First-principles data

crystal & symmetry & case & functional & remark & result \\
\hline
alpha-Al2O3 & R-3c & C on O's site next to F on O's site, charge -3 & DFT-r2SCAN & leaves out electrons in basins with no nucleus & Bader charge of one Al atom 2.8 Å from the defect center 2.45 e; Bader charge of one O atom 2.8 Å from the defect center -1.64 e; Bader charge of one O atom 3.0 Å from the defect center -1.66 e; Bader charge of one Al atom 3.1 Å from the defect center 2.46 e; Bader charge of one O atom 3.4 Å from the defect center -1.67 e; Bader charge of one O atom 3.5 Å from the defect center -1.65 e \\
HfO2 & Pca21 & F on O's site next to Sc on Hf's site, charge +1, spin 1/2, on the O site with 3 Hf at a mean 2.10 Å, about C1 symmetry, nucleus: O with 3 Hf at 2.06 to 2.14 Å, 2.67 Å from the atom with the most spin & DD-PBE0 on HSE06 geometries & a lower, rearranged state exists; the electron may be partly the host's own & ¹⁷O hyperfine coupling (A$_{xx}$ + A$_{yy}$ + A$_{zz}$)/3 -5.32 MHz; axial component of the ¹⁷O hyperfine tensor, (A∥ − A$_{iso}$)/2 -7.55 MHz; ¹⁷O quadrupolar coupling constant C$_Q$ 0.99 MHz; net spin within the atom's Voronoi cell 0.042 electrons \\
Sn substituting for Ti at the (131) twin boundary in C54 TiSi2 & - & 1.37 solute atoms per nm², with a the shortest axis and c the longest & DFT-PBEsol & not checked against measurements & segregation energy from the same sort of site in bulk TiSi$_2$ (negative if bound) at the most stable site -0.50 eV \\
the gas-phase protolysis Ir(acac)(CO)2 + HCl → IrCl(CO)2 + Hacac & - & Hacac: acetylacetone (enol), acac: acetylacetonate & ωB97X-D3(BJ) & - & molar reaction entropy Δ$_r$S at T = 298 K and p = 1 bar 57.8 J/(mol K) \\
ZnSe (F-43m) with P on 6.25% of the Se sites (1.4×10²¹ cm⁻³) & - & periodic array of neutral dopants, at the undoped r2SCAN lattice, no spin-orbit coupling & DFT-r2SCAN & the same calculation in HSE06 missed its lab check & shift of the absorption onset to higher energy on adding as many holes to the rigid bands of the undoped host 0.428 eV; optical m* (undoped host, RBA, same hole density p) 0.717 m₀; unscreened free-carrier plasma energy from rigid emptying of the undoped host's valence bands to the same hole concentration 1.63 eV \\
GaP (gallium(III) phosphide) & #216 & struck Ga lattice atom, [-1 0.15 0.55] recoil in a 144-atom cell at 0 K, 4-fold P coordination, launched 46° from the vector to a bonded neighbour, initial line of flight passing 1.1 Å from the P atom 4.4 Å ahead & r²SCAN molecular dynamics & not checked against measurements; may depend on the cell's size, as an interstitial ended nearer an image of its vacancy; from the kinematics of one head-on collision with a free atom & threshold H ion energy for any lasting displacement damage 463 eV; threshold He ion energy for any lasting displacement damage 127 eV; threshold B ion energy for any lasting displacement damage 55.9 eV; threshold F ion energy for any lasting displacement damage 38.6 eV; threshold Ar ion energy for any lasting displacement damage 28.1 eV; threshold As ion energy for any lasting displacement damage 26.0 eV \\
HfSiO4 & I41/amd & Si on Hf's site next to Y on Hf's site, charge -2, spin 1/2, about C1 symmetry, nucleus: O with 2 Si at 1.65 to 1.70 Å and 1 Y at 2.39 Å, 1.7 Å from the atom with the most spin & DFT-HSE06 & - & ¹⁷O HFC principal value A$_{ii}$ (lowest in magnitude) -56.8 MHz; principal component of A(¹⁷O) with the second-largest magnitude -57.4 MHz; principal component of A(¹⁷O) with the largest absolute value -78.7 MHz; A$_{iso}$^core(¹⁷O) 4.50 MHz \\
(2×1) Ge(100) with one hydrogen atom chemisorbed on each atom of the surface dimers & - & etch step (*Ge)2(*GeH)GeH + F2(g) → (*Ge)2(*GeH)GeF + HF(g) (F2 replacing H), 1.28 nm² slab model & rev-vdW-DF2//r²SCAN+rVV10 & not checked against measurements; the molecule's second half may instead land elsewhere or escape & energy of the adsorbed products relative to the separated reactants -5.99 eV; energy required to desorb the volatile reaction product 0.17 eV \\
amorphous Mo$_{72}$Si$_{18}$N$_{10}$ (a-Mo$_{72}$Si$_{18}$N$_{10}$) & - & structure obtained by quenching the liquid & DFT-PBEsol & a learned potential made the glass & typical nearest-neighbour N–N separation 3.37 Å; typical N-to-nearest-Si distance 3.18 Å; typical N-to-nearest-Mo distance 2.03 Å; typical nearest-neighbour Si–Si separation 2.84 Å; typical Si-to-nearest-Mo distance 2.46 Å; typical nearest-neighbour Mo–Mo separation 2.60 Å \\
F-43m 3C-SiC with Be impurities filling 6.25% of the Si sites (N_Be = 3.0×10²¹ cm⁻³) & - & ordered doping, neutral -43m-symmetry centers, lattice parameters constrained to undoped r2SCAN values, excluding spin-orbit coupling & TASK on r²SCAN geometries & not checked against measurements; another form is close in energy, and other methods may prefer it; the band is ill-defined at some k-points & band-unfolding weight on the Fermi surface 65 %; Be-projected weight of the band at E$_F$ 4.0 %; pre-doping band weight on the replaced atom at E$_F$ 1.8 % \\
Ge monovacancy in the vicinity of the Si$_{0.5}$Ge$_{0.5}$(001)/SiO$_2$ interface with Si$_{0.5}$Ge$_{0.5}$ epitaxially strained to Si & - & 6.2 Å into Si$_{0.5}$Ge$_{0.5}$ from interface 2, local environment 2 Ge + 2 Si & DFT-HSE06 & one site in one model & net magnetic moment (spin only) in charge state +1 1 μB; d$_{min}$(Si-Ge) across the vacancy, q = +1 2.94 Å; Hirshfeld spin on the main spin-bearing atom, Si, q = +1 0.47 μB \\
neutral Sn–O bond hydrolysis in Sn(OH)F$_2$–OSn(OH)$_3$ (SnO$_2$ cluster model) in water & - & 3 extra explicit H2O, pure water, hydrolysis reaction & r²SCAN-D4/SMD//B3LYP-D4 & this method missed its lab check; the change with temperature is unreliable; the metal has fewer neighbors than in many solids, so may react far more easily than its film; the metal may hold too few waters; ωB97M-V's barriers on metals are below measured ones; forms with a further bridge, which can be much lower, were left out & log10 of the per-bond transition state theory rate in s⁻¹ at 80 °C in pure H2O 4.9; log10 of the per-bond transition state theory rate in s⁻¹ at 160 °C in pure H2O 6.4 \\
β-trisilicon tetranitride & - & C-for-Si substitution neighboring a N vacancy, N sublattice position coordinated by 3 Si atoms, mean separation 1.74 Å, total spin magnetization 1 μB (charge state 0), 0 μB (charge state -1), metastable state of the 0 defect & DFT-r2SCAN & this method missed its lab check & (−/0) thermodynamic transition level above the valence band edge 2.91 eV; (−/0) thermodynamic transition level below the conduction band edge 2.08 eV \\
SiC (carborundum) & #186 & Cl_C at the C core of the basal-plane 90° Shockley partial dislocation, 4H polytype, Burgers vector 1/3⟨1-100⟩, line along ⟨11-20⟩, glide plane (0001), core structure: glide set, with the double-period reconstruction, one defect per 12.3 Å of line & HSE06 on r²SCAN geometries & not checked against measurements & thermodynamically stable defect charge state at the core, midgap Fermi level 1 e; lowest-formation-energy charge state in the bulk crystal, E$_F$ at midgap 3 e; charge transition level ε(+2/+1) at the dislocation core, relative to the bulk VBM 1.38 eV; charge transition level ε(+1/0) at the dislocation core, relative to the bulk VBM 2.37 eV; charge transition level ε(0/-1) at the dislocation core, relative to the bulk VBM 2.46 eV; charge transition level ε(+3/+2) in the bulk, relative to the VBM 1.85 eV \\
aqueous H$_2$F$_3$⁻ scission of the Si-O bond of Si(OH)$_2$-O within the cyclic cluster Si(OH)$_2$O(SiH$_2$O)$_3$, a SiO$_2$ model & - & 3 additional explicit water molecules, 1 M etchant, associative mechanism & PBE0-D3(BJ)/SMD//B3LYP-D4 & this method missed its lab check; the change with temperature is unreliable & log10(k$_{Eyring}$/s⁻¹) per bond at 80 °C with 1 mol/L etchant 4.1 \\
Cu substituting for Co at the Σ3 (112)[1-10] symmetric tilt grain boundary in fluorite CoSi2 & - & 2.89 solute atoms per nm² & r²SCAN + Landauer transport & this method missed its lab check on pure metals' clean boundaries; the solute changed the boundary's structure; may not be converged & solute contribution to the specific grain boundary resistance -0.41 fΩ m²; RA product 1.29 fΩ m²; electron reflection coefficient R (mean) 51.2 %; Landauer–Büttiker conductance per unit area 0.3959 ×10¹⁵ S/m² \\